Calculated properties

r²SCAN run on orthorhombic PtIrO4 (Cmmm) finished: ΔE_f = -0.8 eV per atom
r²SCAN run on tetragonal Zr5NbRu4 (P4/mmm) finished: ΔE_f = -0.6 eV per atom
r²SCAN run on tetragonal Nb2CoPt9 (P4/mmm) finished: ΔE_f = -0.5 eV per atom
r²SCAN+U+rVV10 run on monoclinic Tl2Co3Cl8 (C2/m) finished: ΔE_f = -1.1 eV per atom